When cubic Ba2CuBi (Fm-3m, #225) (carriers: electrons) is calculated with a model fitted to full electron-phonon transport (PBEsol, on bands fitted to HSE06's), the optimal orientation-averaged n-type S²σ from a model fitted to full e-ph matrix elements is 95 μW/(cm K²).

We ran a model fitted to full electron-phonon transport (PBEsol, on bands fitted to HSE06's) on monoclinic Ag3GeF7 (Cm, #8) and found that its optimal orientation-averaged n-type S²σ from a model fitted to full e-ph matrix elements is 1.3 μW/(cm K²).

When Cd3BeTe4 (I-42m) (carriers: electrons) is calculated with a model fitted to full electron-phonon transport (PBEsol, on bands fitted to HSE06's, with spin-orbit coupling), the optimal orientation-averaged n-type S²σ from a model fitted to full e-ph matrix elements is 8.1 μW/(cm K²).

We ran a model fitted to full electron-phonon transport (PBEsol, on bands fitted to HSE06's) on trigonal InGeSe (P-3m1, #164) (carriers: electrons) and found that its optimal orientation-averaged n-type S²σ from a model fitted to full e-ph matrix elements is 20 μW/(cm K²).